First-principles data

DD-PBE0 on HSE06 geometries run on B4 zinc oxide, Li_Zn-Li_Zn pair, charge -1, spin 1/2, about C1 symmetry, nucleus: Li with 4 O at 1.92 to 2.04 Å, part of the defect, 2.04 Å from the atom with the most spin finished: isotropic ⁷Li hyperfine coupling a = -2.69 MHz, axial ⁷Li hyperfine coupling b (A∥ = a + 2b) = 2.80 MHz, quadrupole coupling eQVzz/h of ⁷Li = -0.17 MHz, net spin on the atom (in its Voronoi cell) = -0.001 electrons